Relaxed structures from a DFT study of interstitial C at the 90° Shockley partial in Ge (Fd-3m)

They can include metastable forms and reference structures, such as a clean host or a free molecule. Learned potentials proposed many of the starting structures, and made any amorphous part.

The defect in the dipole's cell (CGe576), relaxed in r2SCAN:
577
Lattice="19.6782 -19.7375 0.0104 21.9969 19.7375 -0.0297 0 0 16.0607" pbc="T T T"
Ge 20.498 -16.853 0.008
Ge 22.78 -16.015 0.01
Ge 15.723 -13.573 0.009
Ge 22.692 -13.557 0.009
Ge 18.044 -12.741 0.011
Ge 24.972 -12.69 0.008
Ge 11.006 -10.292 0.017
Ge 18.018 -10.272 0.01
Ge 24.949 -10.248 0.007
Ge 20.342 -9.451 0.009
Ge 20.376 -6.988 0.011
Ge 27.275 -6.99 0.002
Ge 15.734 -6.158 0.004
Ge 22.701 -6.162 0.009
Ge 29.582 -6.186 0.025
Ge 8.612 -6.14 0.008
Ge 15.837 -3.689 0.006
Ge 22.812 -3.702 0.011
Ge 29.619 -3.742 0.039
Ge 3.825 -2.873 0.014
Ge 18.212 -2.881 0.007
Ge 25.143 -2.876 0.004
Ge 18.527 -0.429 0.014
Ge 1.121 0.418 0.016
Ge 20.862 0.416 -0.001
Ge 28.175 2.847 0.005
Ge 35.5 2.806 -0.009
Ge 7.669 2.92 -0.006
Ge 21.154 2.869 0.008
Ge 14.356 3.017 0.019
Ge 23.5 3.703 0.011
Ge 37.808 3.694 -0.011
Ge 16.661 3.758 0.006
Ge 30.638 6.108 0.026
Ge 16.723 6.194 0.006
Ge 23.61 6.164 0.004
Ge 32.992 6.939 -0.008
Ge 19.027 7.003 0
Ge 25.951 6.98 0.01
Ge 25.982 9.449 -0.001
Ge 12.158 9.459 -0.014
Ge 19.049 9.45 -0.003
Ge 14.462 10.241 0.02
Ge 21.351 10.282 -0.009
Ge 28.315 10.264 0.008
Ge 21.315 12.74 -0.017
Ge 28.289 12.743 -0.008
Ge 23.618 13.567 -0.016
Ge 23.52 16.027 -0.023
Ge 31.909 -2.941 0.128
Ge 3.487 -0.41 0.074
Ge 7.945 0.452 0.07
Ge 30.59 3.614 0.062
Ge 14.439 12.67 0.051
Ge 13.923 0.64 0.278
Ge 32.526 -0.651 0.868
Ge 11.602 0.649 1.307
Ge 34.837 -0.637 1.769
Ge 11.04 3.002 1.843
Ge 12.199 -6.079 1.944
Ge 12.235 -3.575 1.876
Ge 39.33 0.415 1.937
Ge 8.714 7.068 1.939
Ge 17.038 -16.855 2.01
Ge 19.333 -16.015 2.017
Ge 19.23 -13.557 2.015
Ge 26.122 -13.525 1.999
Ge 14.5 -12.795 2.016
Ge 21.533 -12.731 2.014
Ge 14.501 -10.297 2.009
Ge 21.502 -10.274 2.013
Ge 28.377 -10.249 1.985
Ge 16.84 -9.463 2.02
Ge 30.691 -9.496 2.004
Ge 9.838 -9.43 2.026
Ge 23.805 -9.438 2.015
Ge 30.686 -7.078 2.012
Ge 16.877 -6.983 2.024
Ge 23.835 -6.986 2.016
Ge 9.844 -6.921 2.012
Ge 19.223 -6.17 2.021
Ge 26.145 -6.167 2.009
Ge 5.032 -3.683 2.027
Ge 19.332 -3.703 2.027
Ge 26.235 -3.714 2.017
Ge 35.225 -3.037 2.005
Ge 21.68 -2.875 2.019
Ge 7.354 -2.822 2.04
Ge 14.681 -2.816 1.991
Ge 21.946 -0.417 2.018
Ge 28.777 -0.443 2.015
Ge 17.495 0.417 2.043
Ge 24.303 0.415 1.986
Ge 4.259 2.889 2.011
Ge 17.721 2.872 2.017
Ge 24.646 2.867 2.016
Ge 34.16 3.526 1.996
Ge 20.041 3.702 2.017
Ge 27.034 3.675 2.029
Ge 6.504 3.771 1.979
Ge 13.27 3.896 1.999
Ge 27.118 6.149 2.019
Ge 34.154 6.051 1.993
Ge 20.147 6.159 2.008
Ge 13.298 6.301 2.01
Ge 29.482 6.94 2.049
Ge 15.611 7.023 2.013
Ge 22.466 6.995 2.009
Ge 15.617 9.449 2.02
Ge 29.504 9.44 2.019
Ge 22.501 9.457 2.002
Ge 17.906 10.275 2.003
Ge 24.82 10.285 2.003
Ge 17.868 12.719 1.994
Ge 24.795 12.752 1.996
Ge 20.152 13.557 1.99
Ge 27.115 13.586 1.998
Ge 20.051 16.009 1.976
Ge 22.328 16.851 1.979
Ge 21.99 19.311 1.971
Ge 32.974 -6.284 2.089
Ge 32.95 -3.859 2.124
Ge 28.544 -2.91 2.052
Ge 15.178 -0.385 2.088
Ge 4.662 0.438 2.082
Ge 31.692 2.772 2.125
Ge 7.077 -0.352 2.194
Ge 31.06 0.371 2.478
Ge 11.74 -0.355 3.611
Ge 35.827 0.368 3.822
Ge 11.131 -2.763 3.911
Ge 38.21 -0.436 3.924
Ge 9.883 3.854 3.863
Ge 9.87 6.277 3.922
Ge 20.506 -16.849 4.024
Ge 22.786 -16.009 4.028
Ge 15.728 -13.578 4.017
Ge 22.686 -13.558 4.022
Ge 18.048 -12.746 4.021
Ge 24.974 -12.727 4.017
Ge 11.006 -10.298 4.027
Ge 18.023 -10.28 4.021
Ge 24.938 -10.283 4.018
Ge 20.345 -9.458 4.021
Ge 27.231 -9.466 4
Ge 13.335 -9.426 4.009
Ge 20.379 -6.997 4.023
Ge 27.235 -7.039 4.014
Ge 13.353 -6.921 3.987
Ge 29.544 -6.306 4.014
Ge 22.699 -6.165 4.023
Ge 15.716 -6.129 4.03
Ge 8.682 -6.049 4.03
Ge 29.57 -3.901 4.031
Ge 36.349 -3.787 4.027
Ge 22.803 -3.708 4.024
Ge 15.792 -3.648 4.039
Ge 8.669 -3.528 4.022
Ge 3.799 -2.882 4.023
Ge 18.187 -2.865 4.037
Ge 25.124 -2.882 4.022
Ge 3.46 -0.42 4.024
Ge 25.346 -0.425 4.016
Ge 1.126 0.424 3.99
Ge 27.662 0.383 3.999
Ge 35.493 2.831 3.971
Ge 14.292 2.907 3.985
Ge 21.16 2.871 4.026
Ge 7.616 3.018 4.014
Ge 16.609 3.698 4.019
Ge 23.506 3.705 4.021
Ge 37.812 3.692 3.981
Ge 16.704 6.148 4.015
Ge 23.617 6.173 4.016
Ge 32.996 6.929 4.011
Ge 19.01 6.977 4.014
Ge 25.958 6.997 4.018
Ge 12.159 7.068 4.015
Ge 19.041 9.429 4.005
Ge 12.155 9.486 4.02
Ge 25.997 9.474 4.011
Ge 14.471 10.232 4.031
Ge 21.342 10.269 4.009
Ge 28.336 10.31 4.015
Ge 21.309 12.727 3.998
Ge 28.335 12.804 4.004
Ge 16.728 13.51 4.015
Ge 23.609 13.558 3.999
Ge 23.504 16.016 3.987
Ge 18.909 16.845 3.987
Ge 18.493 -0.411 4.099
Ge 14.035 0.445 4.068
Ge 20.859 0.417 4.057
Ge 28.158 2.819 4.061
Ge 30.639 6.094 4.086
Ge 14.458 12.653 4.054
Ge 31.803 -3.011 4.155
Ge 30.6 3.591 4.159
Ge 8.042 0.629 4.299
Ge 31.215 -0.667 4.731
Ge 10.353 0.64 5.343
Ge 28.919 -0.646 5.804
Ge 34.932 -0.456 5.907
Ge 39.365 0.416 5.934
Ge 10.917 2.981 5.872
Ge 17.018 -16.86 6.025
Ge 19.319 -16.025 6.031
Ge 19.223 -13.565 6.033
Ge 26.119 -13.51 6.04
Ge 14.554 -12.737 6.025
Ge 21.527 -12.74 6.033
Ge 14.528 -10.259 6.014
Ge 21.492 -10.283 6.032
Ge 28.385 -10.26 6.002
Ge 23.796 -9.457 6.025
Ge 30.686 -9.466 6.036
Ge 9.836 -9.437 6.036
Ge 16.862 -9.444 6.027
Ge 16.894 -6.975 6.026
Ge 23.818 -7.009 6.031
Ge 30.684 -7.046 6.041
Ge 9.844 -6.931 6.034
Ge 19.237 -6.166 6.03
Ge 26.123 -6.205 6.023
Ge 12.193 -6.087 6.011
Ge 26.183 -3.769 6.032
Ge 5.011 -3.703 6.025
Ge 19.347 -3.705 6.033
Ge 12.222 -3.585 5.987
Ge 28.485 -3.026 6.015
Ge 21.695 -2.873 6.035
Ge 35.181 -2.929 6.002
Ge 7.314 -2.818 6.018
Ge 24.316 0.425 6.04
Ge 4.263 2.901 6.026
Ge 17.705 2.869 6.036
Ge 24.632 2.879 6.037
Ge 13.228 3.74 6.001
Ge 20.036 3.696 6.031
Ge 27.003 3.693 6.041
Ge 34.318 3.671 6.018
Ge 6.514 3.793 6.042
Ge 34.232 6.147 6.011
Ge 13.265 6.185 6.008
Ge 20.142 6.157 6.025
Ge 27.107 6.164 6.032
Ge 8.729 7.045 5.957
Ge 15.579 6.966 6.02
Ge 22.465 6.986 6.025
Ge 15.606 9.399 6.023
Ge 22.498 9.449 6.018
Ge 29.494 9.466 6.029
Ge 17.902 10.236 6.014
Ge 24.817 10.275 6.019
Ge 17.882 12.677 6.003
Ge 24.786 12.741 6.009
Ge 20.156 13.552 6.004
Ge 27.104 13.569 6.011
Ge 20.073 16.01 5.992
Ge 22.348 16.855 5.999
Ge 22.043 19.321 5.977
Ge 32.988 -6.286 6.063
Ge 32.967 -3.865 6.098
Ge 14.636 -2.814 6.072
Ge 6.791 -0.382 6.126
Ge 21.984 -0.42 6.051
Ge 4.483 0.433 6.062
Ge 17.321 0.426 6.11
Ge 31.996 2.805 6.131
Ge 29.458 6.981 6.053
Ge 14.893 -0.346 6.21
Ge 32.662 0.39 6.338
Ge 10.222 -0.388 7.622
Ge 10.85 -2.8 7.917
Ge 27.942 0.347 7.897
Ge 36.042 0.375 7.905
Ge 9.885 3.84 7.913
Ge 20.498 -16.852 8.043
Ge 22.78 -16.016 8.043
Ge 15.735 -13.562 8.039
Ge 22.692 -13.557 8.041
Ge 18.053 -12.734 8.043
Ge 24.971 -12.692 8.039
Ge 11.009 -10.288 8.045
Ge 18.023 -10.266 8.041
Ge 24.948 -10.249 8.036
Ge 13.346 -9.449 8.024
Ge 20.346 -9.447 8.041
Ge 27.25 -9.434 8.011
Ge 13.38 -6.961 8.002
Ge 20.38 -6.985 8.044
Ge 27.273 -6.994 8.029
Ge 15.735 -6.156 8.036
Ge 22.705 -6.16 8.042
Ge 29.582 -6.201 8.047
Ge 8.611 -6.139 8.039
Ge 36.352 -3.805 7.973
Ge 8.526 -3.663 8.027
Ge 15.839 -3.687 8.038
Ge 22.813 -3.698 8.048
Ge 3.826 -2.872 8.05
Ge 18.213 -2.878 8.042
Ge 25.147 -2.873 8.041
Ge 25.518 -0.428 7.988
Ge 38.345 -0.437 7.969
Ge 20.869 0.416 8.044
Ge 28.208 2.818 8.005
Ge 35.529 2.817 8.022
Ge 7.667 2.919 8.025
Ge 21.155 2.869 8.043
Ge 23.502 3.701 8.048
Ge 37.828 3.709 8.019
Ge 16.658 3.759 8.039
Ge 30.649 6.106 8.035
Ge 16.721 6.194 8.037
Ge 23.61 6.164 8.038
Ge 9.862 6.262 7.967
Ge 32.999 6.945 8.015
Ge 12.16 7.036 8.011
Ge 19.026 7.002 8.033
Ge 25.95 6.98 8.041
Ge 19.049 9.449 8.03
Ge 25.981 9.45 8.031
Ge 12.158 9.458 8.018
Ge 14.474 10.208 8.026
Ge 21.35 10.282 8.024
Ge 28.313 10.268 8.041
Ge 14.464 12.626 8.031
Ge 21.316 12.74 8.017
Ge 28.288 12.746 8.025
Ge 16.733 13.495 7.996
Ge 23.618 13.57 8.018
Ge 23.521 16.029 8.014
Ge 18.914 16.833 7.992
Ge 29.621 -3.758 8.05
Ge 31.938 -3.022 8.132
Ge 3.485 -0.409 8.114
Ge 18.531 -0.427 8.053
Ge 1.118 0.418 8.064
Ge 7.94 0.451 8.1
Ge 14.354 3.017 8.05
Ge 30.618 3.606 8.056
Ge 13.92 0.64 8.31
Ge 32.52 -0.67 8.548
Ge 11.599 0.649 9.338
Ge 34.775 -0.649 9.712
Ge 12.234 -3.575 9.907
Ge 11.039 3.001 9.874
Ge 17.036 -16.855 10.05
Ge 19.231 -13.556 10.048
Ge 26.121 -13.525 10.031
Ge 14.506 -12.789 10.045
Ge 21.535 -12.729 10.046
Ge 14.504 -10.292 10.04
Ge 21.506 -10.271 10.045
Ge 28.376 -10.25 10.015
Ge 30.686 -9.492 10.038
Ge 23.81 -9.434 10.046
Ge 30.685 -7.071 10.045
Ge 23.843 -6.982 10.048
Ge 9.844 -6.922 10.041
Ge 26.156 -6.161 10.039
Ge 12.198 -6.08 9.974
Ge 35.254 -3.034 9.994
Ge 14.679 -2.816 10.021
Ge 21.99 -0.417 10.048
Ge 28.827 -0.447 10.037
Ge 24.375 0.404 10.017
Ge 39.335 0.415 10.018
Ge 4.259 2.89 10.044
Ge 24.666 2.861 10.043
Ge 34.184 3.545 10.017
Ge 20.04 3.704 10.05
Ge 27.058 3.651 10.041
Ge 6.504 3.771 10.011
Ge 13.269 3.896 10.03
Ge 27.129 6.133 10.036
Ge 34.161 6.065 10.018
Ge 20.146 6.161 10.041
Ge 13.297 6.301 10.042
Ge 15.609 7.026 10.045
Ge 22.465 6.995 10.041
Ge 8.713 7.066 9.97
Ge 29.507 9.431 10.045
Ge 22.499 9.457 10.035
Ge 17.905 10.275 10.035
Ge 24.82 10.284 10.035
Ge 17.867 12.718 10.027
Ge 24.794 12.751 10.029
Ge 20.151 13.556 10.025
Ge 27.114 13.585 10.032
Ge 20.049 16.007 10.013
Ge 22.325 16.851 10.018
Ge 21.994 19.311 10.033
Ge 19.332 -16.014 10.053
Ge 16.843 -9.46 10.051
Ge 9.838 -9.431 10.054
Ge 16.88 -6.98 10.055
Ge 33.007 -6.383 10.066
Ge 19.226 -6.167 10.053
Ge 33.042 -3.99 10.053
Ge 5.031 -3.684 10.062
Ge 19.337 -3.7 10.061
Ge 26.254 -3.707 10.051
Ge 21.688 -2.871 10.054
Ge 28.576 -2.907 10.07
Ge 7.353 -2.823 10.073
Ge 15.176 -0.385 10.119
Ge 4.663 0.438 10.118
Ge 17.491 0.421 10.077
Ge 31.722 2.814 10.126
Ge 17.718 2.877 10.051
Ge 29.491 6.925 10.068
Ge 15.614 9.451 10.05
Ge 7.078 -0.352 10.227
Ge 31.152 0.401 10.185
Ge 11.739 -0.356 11.641
Ge 11.13 -2.763 11.942
Ge 35.668 0.332 11.862
Ge 9.883 3.855 11.894
Ge 15.717 -13.587 12.05
Ge 24.981 -12.716 12.049
Ge 24.95 -10.268 12.049
Ge 13.336 -9.425 12.039
Ge 27.247 -9.445 12.031
Ge 27.26 -7.008 12.047
Ge 13.353 -6.92 12.017
Ge 38.118 -0.442 11.965
Ge 1.136 0.427 12.037
Ge 35.462 2.816 12.011
Ge 14.291 2.907 12.015
Ge 7.617 3.018 12.045
Ge 23.515 3.701 12.046
Ge 37.79 3.678 12.015
Ge 23.622 6.168 12.043
Ge 9.87 6.277 11.953
Ge 32.998 6.932 12.038
Ge 19.008 6.98 12.046
Ge 25.966 6.985 12.04
Ge 12.158 7.07 12.046
Ge 19.037 9.432 12.039
Ge 26.001 9.465 12.036
Ge 21.339 10.27 12.041
Ge 28.34 10.299 12.043
Ge 21.304 12.728 12.033
Ge 28.337 12.796 12.034
Ge 16.719 13.516 12.043
Ge 23.606 13.556 12.033
Ge 23.499 16.013 12.024
Ge 18.891 16.849 12.017
Ge 20.508 -16.846 12.059
Ge 22.788 -16.003 12.061
Ge 22.691 -13.551 12.054
Ge 18.04 -12.752 12.053
Ge 11.007 -10.296 12.057
Ge 18.021 -10.283 12.053
Ge 20.344 -9.459 12.052
Ge 20.384 -6.996 12.054
Ge 22.706 -6.162 12.054
Ge 29.573 -6.244 12.055
Ge 8.682 -6.052 12.061
Ge 15.716 -6.129 12.06
Ge 29.621 -3.807 12.08
Ge 36.329 -3.78 12.053
Ge 22.819 -3.704 12.055
Ge 15.791 -3.647 12.068
Ge 8.669 -3.53 12.053
Ge 31.989 -3.197 12.081
Ge 3.796 -2.884 12.058
Ge 18.187 -2.864 12.066
Ge 25.147 -2.879 12.059
Ge 3.465 -0.421 12.064
Ge 18.501 -0.411 12.124
Ge 25.432 -0.426 12.056
Ge 14.033 0.446 12.098
Ge 20.873 0.416 12.077
Ge 27.778 0.385 12.075
Ge 28.18 2.829 12.086
Ge 21.166 2.871 12.053
Ge 16.605 3.706 12.053
Ge 30.65 6.081 12.107
Ge 16.699 6.158 12.051
Ge 12.152 9.488 12.053
Ge 14.469 10.233 12.068
Ge 14.452 12.652 12.093
Ge 31.629 -0.834 12.231
Ge 30.611 3.576 12.189
Ge 8.047 0.63 12.33
Ge 10.356 0.641 13.374
C 30.83 -0.548 13.89
Ge 34.625 -0.5 13.927
Ge 10.919 2.982 13.902
Ge 14.525 -10.262 14.044
Ge 28.384 -10.258 14.034
Ge 12.193 -6.089 14.041
Ge 12.222 -3.586 14.017
Ge 35.167 -2.928 14.043
Ge 7.315 -2.82 14.048
Ge 28.936 -0.537 14.037
Ge 39.322 0.408 13.954
Ge 13.23 3.741 14.031
Ge 34.22 6.145 14.043
Ge 13.265 6.186 14.038
Ge 8.729 7.048 13.988
Ge 22.499 9.447 14.046
Ge 17.896 10.243 14.047
Ge 24.82 10.269 14.045
Ge 17.868 12.686 14.038
Ge 24.788 12.736 14.037
Ge 20.146 13.555 14.037
Ge 27.106 13.565 14.039
Ge 20.051 16.014 14.027
Ge 22.332 16.854 14.03
Ge 22.018 19.319 14.003
Ge 17.005 -16.866 14.055
Ge 19.31 -16.028 14.062
Ge 19.218 -13.567 14.063
Ge 26.12 -13.508 14.07
Ge 14.544 -12.742 14.057
Ge 21.524 -12.74 14.063
Ge 21.494 -10.283 14.063
Ge 23.799 -9.453 14.056
Ge 30.681 -9.462 14.066
Ge 9.837 -9.441 14.067
Ge 16.859 -9.446 14.057
Ge 16.893 -6.977 14.055
Ge 23.826 -7.005 14.062
Ge 30.676 -7.04 14.08
Ge 9.844 -6.935 14.064
Ge 32.978 -6.294 14.117
Ge 19.236 -6.167 14.058
Ge 26.134 -6.195 14.057
Ge 26.221 -3.758 14.062
Ge 5.013 -3.707 14.054
Ge 19.348 -3.706 14.059
Ge 21.697 -2.873 14.061
Ge 28.516 -2.949 14.076
Ge 14.635 -2.814 14.101
Ge 21.993 -0.42 14.07
Ge 4.496 0.435 14.093
Ge 17.321 0.426 14.133
Ge 24.329 0.422 14.057
Ge 4.266 2.902 14.056
Ge 17.706 2.869 14.063
Ge 24.637 2.876 14.064
Ge 20.037 3.696 14.056
Ge 27.007 3.693 14.069
Ge 34.294 3.669 14.056
Ge 6.516 3.795 14.073
Ge 20.144 6.157 14.053
Ge 27.109 6.161 14.06
Ge 15.575 6.981 14.059
Ge 22.468 6.984 14.051
Ge 29.464 6.965 14.082
Ge 15.597 9.419 14.071
Ge 29.497 9.454 14.058
Ge 32.972 -3.878 14.187
Ge 6.799 -0.382 14.157
Ge 14.894 -0.347 14.237
Ge 31.962 2.824 14.198
Ge 32.288 0.394 14.697
Ge 10.225 -0.388 15.652
Ge 10.852 -2.8 15.947
Ge 35.91 0.348 15.876
Ge 9.887 3.842 15.943
Ge 27.251 -9.43 16.043
Ge 13.378 -6.963 16.032
Ge 36.323 -3.797 16.033
Ge 25.456 -0.423 16.046
Ge 38.257 -0.437 15.966
Ge 27.825 0.398 16.013
Ge 9.863 6.264 15.997
Ge 12.162 7.037 16.039
Ge 16.719 13.504 16.034
Ge 18.889 16.84 16.029
Ge 13.344 -9.452 16.055
Ge 8.528 -3.664 16.057
